DFT results

amorphous SiO2 with 4.1 OH per nm², reaction O-H* + TiCl4 → O-TiCl3* + HCl at a full inhibitor layer of acetic acid (bound by AcOH + OH* → C2H3O2* + H2O; 3.4 per nm²), 1.45 nm² cell, gas at 10 Pa / transition-state theory on ωB97M-V//r2SCAN+rVV10 (remark: not checked against measurements; one patch of a glass that a learned potential made; the slab has a lower form; with estimated vibrations) / Arrhenius activation energy referenced to the adsorbed state at 250 °C 1.41 eV / log10 k_fwd (k_fwd in s⁻¹, adsorbed reactant) at 250 °C -0.5 / base-10 logarithm of the reverse rate coefficient in s⁻¹ at 250 °C 6.2 / log10 of the probability of reaction per gas-surface collision at 250 °C -9.9